DFT results

According to r²SCAN+rVV10, Ba10N5ICl4 (R-3m, rhombohedral) has an avg. Bader vol. (Ba) of 27.5 Å³, an avg. Bader vol. (N) of 21.6 Å³, an avg. Bader vol. (I) of 45.0 Å³ and an avg. Bader vol. (Cl) of 33.2 Å³.

At the hybrid DFT (HSE06) level, CeYSe2 (R-3m, rhombohedral) shows a calculated band gap Eg of 0.00 eV.

According to DFT (r2SCAN), DyFeGe2 (P21/m) has a second-order elastic constant C44 of 44.7 GPa, a second-order elastic constant C55 of 44.8 GPa, a second-order elastic constant C66 of 35.3 GPa, a second-order elastic constant C15 of -12.4 GPa, a second-order elastic constant C25 of 7.4 GPa and a second-order elastic constant C35 of -20.7 GPa.

According to r²SCAN+rVV10, vanadium ditelluride (P-6m2, hexagonal) has a density ρ of 6.52 g/cm^3.

At the DFT (r2SCAN) level, Pd2Au5In4 (P2/m, monoclinic) shows an electronic density of states N(EF) with SO coupling of 0.22 per eV per atom.

At the DFT (r2SCAN) level, Ta4Ru (I4/m) shows a width of the hyperbolic region of 0.00 eV and an average imaginary part of the interband relative permittivity (800–2500 nm) of 52.

At the r²SCAN+rVV10 level, C8H9NO4S (P-1, triclinic) shows an effective mass of electrons of 5.60 mₑ.

At the DFT (r2SCAN) level, LaMg2Ni2 (C2/m, monoclinic) shows a second-order elastic constant C46 of -6.7 GPa.

At the r²SCAN+U level, ZnMo2O4 (Fd-3m) shows a density-of-states mass of conduction electrons of 0.50 mₑ, a Nc at 300 K of 8.9e+18 cm⁻³, a spacing of the two lowest conduction bands in the spin channel of the CBM of 0.60 eV, a hole mass of 2.6 mₑ, a DOS effective mass m*_DOS (holes) of 2.4 mₑ and a 300 K effective density of valence-band states NV of 9.4e+19 cm⁻³.

According to r²SCAN+SOC, C6H10O5 (P21, monoclinic) has a hole-band spin splitting of 0.00 meV and a conduction-band spin splitting of 0.00 meV.

At the DFT (r2SCAN) level, Ba3CaPa2N6 (C2/m, monoclinic) shows an energy above the hull (EAH) of 27 meV atom⁻¹, a cohesive energy per atom of 5.50 eV/atom, a density ρ of 7.54 g/cm^3 and a formation energy with SOC of -1.378 eV/atom.

According to DFT (r2SCAN), NbMn3Pd12 (P4/mmm, tetragonal) has a site-projected magnetic moment of Nb of -0.07 μ_B.